{"compound": "dimer-reconstructed Si(100)-(2×1) surface with each dimer atom capped by one H", "system": "etch step (*Si)2Si(OH)2 + H2O(g) → (*Si)Si(OH)3 + *SiH (H2O breaking the Si-Si back bond; once the site has reacted with 1 H2O), cell area 1.18 nm²", "method": "ωB97M-V//r2SCAN+rVV10", "remark": "not checked against measurements", "pre-reaction adsorption energy, negative for a bound state [eV]": -0.46, "product energy with respect to the separated reactants [eV]": -0.99}
{"compound": "Cl-covered Si₀.₅Ge₀.₅(100) surface (2×1, 1 Cl on each dimer atom)", "system": "etch step (*GeCl)(*Si)2SiCl + HCl(g) → (*Si)2SiCl2 + *GeHCl (HCl breaking the Si-Ge dimer bond), reacting Si initially bonded to Cl (2.05 Å), Si (2.34 Å), Si (2.36 Å) and Ge (2.47 Å), breaking the 2.47 Å bond, cell area 1.22 nm²", "method": "rev-vdW-DF2//r2SCAN+rVV10", "remark": "not checked against measurements; one random arrangement of the alloy", "pre-reaction adsorption energy (negative = favorable) [eV]": -0.16, "energy of reaction (infinitely separated reactants to product) [eV]": -0.08}